First-principles data

*AlClI2 → *AlI2 + *Cl on the Al/Co-terminated CoAl(110) facet was studied in RPBE//rev-vdW-DF2 (remark: this method puts whole depositions too far uphill; an adsorbate has partly split; a bond is so stretched that an adsorbate may be little more than its pieces), where its reaction energy at infinite separation of the adsorbed species equals 0.11 eV.